Computed values

We ran EAM (force field) on Mo6PtAl [Pm-3] (uniaxial [111] strain of +2.25%) and found that its atomic volume is 16.3 Å³ per atom.